Calculated properties

## Rb2PdH6 (space group #225), Rb_i⁰ defect, relative to the pure elements, supercell of 36 atoms
PBEsol results
defect formation enthalpy ΔHf: 0.5 eV

## CdSnO2 (space group #25), Cd_Sn⁰ defect (site 1 of 2), relative to the pure elements, supercell of 24 atoms
PET-OMat-S+D3(BJ) (machine-learned potential) results
remark: doubtful: a label or description may not fit the structure that was computed
defect formation enthalpy ΔHf: 1.5 eV

## La4BiAs2Te (space group #10), Bi_Te⁰ defect, relative to the pure elements, supercell of 32 atoms
HSE06 results
remark: doubtful: it includes the strain energy of another functional's geometry
defect formation enthalpy ΔHf: 1.3 eV

## ordered Mg0.4Cd0.2Zn0.4O (space group #5), V_Mg⁰ defect, relative to the pure elements, supercell of 30 atoms
BLYP results
remark: doubtful: it includes the strain energy of another functional's geometry
defect formation enthalpy ΔHf: 8.6 eV